formula; space group; theory; result
VAlSeS3; P2_1/m; r2SCAN+rVV10; "crystallographic density D_x 3.66 g/cm³; decomposition energy ΔE_d (compound minus competing phases) 53 meV atom⁻¹; atomization energy per atom 4.43 eV/atom; N(E_F) 0.16 per eV per atom"
CrAu2PtO6; P2/m; r2SCAN+U; ΔE_f -0.89 eV/atom